Crystal & Symmetry & Case & Method & Volume [Å³ per atom] \\
\hline
Cd4 S5 Zn1 & I$\bar{4}$m2 & -2.4% biaxial strain parallel to (001) & Stillinger-Weber (force field) & 23.0 \\
MgSnH6 & R-3 & - & SevenNet-0 (machine-learned potential) & 11.9 \\